Computed values

gaseous GeHF2Cl⁺ (doublet, cation of: chlorodifluorogermane) was studied in ωB97X-D3(BJ), where its zero-point energy equals 0.370 eV, its lowest harmonic wavenumber equals 88 cm-1 and its highest harmonic wavenumber equals 2313 cm-1.
Within transition-state theory on ωB97M-V//r2SCAN+rVV10, the reaction H(g) + NH2* → NH* + H2(g) (abstraction by a radical) at a surface Si atom on 4H-SiC(11-20), otherwise H-terminated (a neighbouring C bears H, 1.07 nm² cell) (remark: r2SCAN+rVV10 missed its lab check on barriers) is found to have a log10 of the rate of crossing the barrier in s⁻¹ (from the gas at 1 Torr, per free site, 1100 °C) of 2.8, a log10 of the rate of crossing the barrier in s⁻¹ (from the gas at 1 Torr, per free site, 1350 °C) of 3.2 and a log10 of the rate of crossing the barrier in s⁻¹ (from the gas at 1 Torr, per free site, 1600 °C) of 3.5.
Within DFT (PBEsol), polar orthorhombic (Pca21) Hf₀.₅Zr₀.₅O₂ with Zn on 3.12% of the cation sites and compensating vacancies on 1.56% of the O sites (stress-free, one quasi-random Zr16Hf15ZnO63 cell, uniform polarization reversal with oxygen crossing the cation planes, through Pbcm) (remark: the same calculation in r2SCAN+rVV10 missed its lab check; real films switch at far lower fields) is found to have an intrinsic coercive field from the path's steepest slope (forward) of 15.7 MV/cm and an intrinsic coercive field from the path's steepest slope (backward) of 15.7 MV/cm.
The reaction aniline → NHPh* + H* (by N-H scission, opening one of the surface's Si-N bonds) on a-Si₃N₄ with 4.3 F/nm² and 4.3 NH/nm² (1.16 nm² cell) was studied in r2SCAN+rVV10 (remark: one patch of a glass that a learned potential made; the slab has a lower form), where its Bader charge of the reacting Si atom at the transition state equals 3.14 e and its Bader charge of the reacting H atom at the transition state equals 0.46 e.
N(CH₃)₃ adsorbed on the Co(0001) surface was studied in rev-vdW-DF2, where its zero-point energy change on adsorption equals 0.05 eV, its net Bader charge on the adsorbate equals 0.04 e, its work function change on adsorption (one adsorbate per 0.85 nm²) equals -1.26 eV and its highest harmonic wavenumber of the adsorbate equals 2995 cm-1.
Within r2SCAN+rVV10, the reaction Cl* + SiMe3* → SiMe3Cl (ligand's removal by a reducing agent's fragment; following SiMe3Cl → SiMe3* + Cl*; the grafted Si is bonded to three Ru of the surface) on clean Ru(0001) (1.01 nm² cell) is found to have a Bader charge of the reacting Si atom at the transition state of 2.74 e and a Bader charge of the reacting Cl atom at the transition state of -0.67 e.
Acetylacetone (enol) adsorbed on clean Mo(110) (1.12 nm² cell) was studied in transition-state theory on optB88-vdW//r2SCAN+rVV10 (remark: not checked against measurements), where its Arrhenius activation energy of molecular desorption (250 °C) equals 2.46 eV, its log10 of the rate constant of molecular desorption in s⁻¹ (150 °C) equals -9.0, its log10 of the rate constant of molecular desorption in s⁻¹ (250 °C) equals -3.3, its log10 of the rate constant of molecular desorption in s⁻¹ (350 °C) equals 0.4 and its log10 of the rate constant of molecular desorption in s⁻¹ (450 °C) equals 3.1.
the gas-phase dissociative electron attachment e⁻ + SiMe2(SiMe3) → SiMe2 + SiMe3⁻ was studied in CCSD(T)//ωB97X-D3(BJ) (remark: not checked against measurements), where its thermochemical threshold energy at 0 K equals 1.44 eV.
an isolated pair of neutral Ne and Zn atoms (lowest electronic state found, relative to the separate atoms) was studied in scalar-relativistic MP2 (remark: not checked against measurements), where its interaction energy (0.15 Å apart) equals 10109.1 eV, its interaction energy (0.2 Å apart) equals 5766.5 eV, its interaction energy (0.25 Å apart) equals 3663.5 eV, its interaction energy (0.3 Å apart) equals 2442.5 eV, its interaction energy (0.35 Å apart) equals 1641.8 eV and its interaction energy (0.4 Å apart) equals 1134.9 eV.
the gas-phase dissociation WOF4(OMe2) → WOF4 + Me2O was studied in B2GP-PLYP-D3(BJ)//ωB97X-D3(BJ) (remark: not checked against measurements), where its bond dissociation energy at 0 K equals 0.98 eV.
Within r2SCAN meta-GGA, a free-standing 0.61 nm thick (100) film of Al₃Sc (Pm-3m) (3 atomic layers, both faces Al-terminated, with 6 O atoms/nm² adsorbed in an ordered layer on the top face, 300 K, current along [010]) (remark: not checked against measurements) is found to have a ballistic conductance per width of 4.58 G₀/nm, a ballistic conductance per cross-sectional area of 0.579 ×10¹⁵ S/m², a ratio to the bulk's ballistic conductance per area of 0.997, a ratio to the bulk's conductivity (at the same constant relaxation time) of 0.751 and a ratio to the clean film's ballistic conductance (along the same crystal direction) of 0.850.
Within r2SCAN meta-GGA, an In atom (bonded to 4 O; to 5 O without the defect; 2.46 Å from the defect) at an O vacancy (charge 0; the missing O was bonded to 1 In, 2 Ga and 1 Zn; nearest metals Zn at 1.7 Å, Ga at 1.8 Å, Ga at 1.9 Å, In at 2.5 Å and Zn at 3.7 Å) in low-density a-InGaZnO₄ (ρ = 5.24 g/cm³) (remark: such values missed their lab check, which had only other elements; a learned potential made the glass) is found to have a quadrupole coupling C_Q of ¹¹⁵In of 286 MHz and a field-gradient asymmetry η of 0.79.